Computed values

## SbF3 (R-3)
r2SCAN with spin–orbit coupling results
valence-band spin splitting: 0.00 meV
α (VB spin splitting): 0.00 eV Å
conduction-band spin splitting: 0.00 meV
SOC-induced spin-splitting parameter α (conduction band): 0.00 eV Å

## Pb2TeO6 (P-31c)
r2SCAN with spin–orbit coupling results
valence-band spin splitting: 0.00 meV
α (VB spin splitting): 0.00 eV Å
conduction-band spin splitting: 0.00 meV
SOC-induced spin-splitting parameter α (conduction band): 0.00 eV Å

## CdSb-type ZnAs
r2SCAN with spin–orbit coupling results
valence-band spin splitting: 0.00 meV
α (VB spin splitting): 0.00 eV Å
conduction-band spin splitting: 0.00 meV
SOC-induced spin-splitting parameter α (conduction band): 0.00 eV Å

## Rb4FrI5 (R-3m)
r2SCAN with spin–orbit coupling results
valence-band spin splitting: 0.00 meV
α (VB spin splitting): 0.00 eV Å
conduction-band spin splitting: 0.00 meV
SOC-induced spin-splitting parameter α (conduction band): 0.00 eV Å

## CdAg2SiSe2S2 (Fmm2)
r2SCAN with spin–orbit coupling results
valence-band spin splitting: 0.00 meV
α (VB spin splitting): 0.06 eV Å
conduction-band spin splitting: 0.00 meV
SOC-induced spin-splitting parameter α (conduction band): 0.18 eV Å

## C8F8 (I4_1/a)
r2SCAN with spin–orbit coupling results
valence-band spin splitting: 0.00 meV
α (VB spin splitting): 0.00 eV Å
conduction-band spin splitting: 0.00 meV
SOC-induced spin-splitting parameter α (conduction band): 0.00 eV Å

## Sr2IBrF2 (P4mm)
r2SCAN with spin–orbit coupling results
valence-band spin splitting: 0.00 meV
conduction-band spin splitting: 0.00 meV

## BiPS4 (Ibca)
r2SCAN with spin–orbit coupling results
valence-band spin splitting: 0.00 meV
α (VB spin splitting): 0.00 eV Å
conduction-band spin splitting: 0.00 meV
SOC-induced spin-splitting parameter α (conduction band): 0.00 eV Å

## Sn2SiSe4 (P2_1/m)
r2SCAN with spin–orbit coupling results
valence-band spin splitting: 0.00 meV
α (VB spin splitting): 0.00 eV Å
conduction-band spin splitting: 0.00 meV
SOC-induced spin-splitting parameter α (conduction band): 0.00 eV Å

## C5H4BrNO (Pna2_1)
r2SCAN with spin–orbit coupling results
valence-band spin splitting: 6 meV
conduction-band spin splitting: 0.00 meV

## SrTeSe2 (Pm)
r2SCAN with spin–orbit coupling results
valence-band spin splitting: 130 meV
conduction-band spin splitting: 120 meV

## AgPtO2 (P2/m)
r2SCAN with spin–orbit coupling results
valence-band spin splitting: 0.00 meV
α (VB spin splitting): 0.00 eV Å
conduction-band spin splitting: 0.00 meV
SOC-induced spin-splitting parameter α (conduction band): 0.00 eV Å

## Ag2RhF5 (Cmcm)
r2SCAN with spin–orbit coupling results
valence-band spin splitting: 0.00 meV
α (VB spin splitting): 0.00 eV Å
conduction-band spin splitting: 0.00 meV
SOC-induced spin-splitting parameter α (conduction band): 0.00 eV Å

## Sn(SO4)2·2H2O (P2_1/c)
r2SCAN with spin–orbit coupling results
valence-band spin splitting: 0.00 meV
α (VB spin splitting): 0.00 eV Å
conduction-band spin splitting: 0.00 meV
SOC-induced spin-splitting parameter α (conduction band): 0.00 eV Å

## double perovskite InSr2SbO6
r2SCAN with spin–orbit coupling results
valence-band spin splitting: 0.00 meV
α (VB spin splitting): 0.00 eV Å
conduction-band spin splitting: 0.00 meV
SOC-induced spin-splitting parameter α (conduction band): 0.00 eV Å

## AuKRbAs (Ama2)
r2SCAN with spin–orbit coupling results
valence-band spin splitting: 5 meV
α (VB spin splitting): 0.07 eV Å
conduction-band spin splitting: 15 meV
SOC-induced spin-splitting parameter α (conduction band): 0.22 eV Å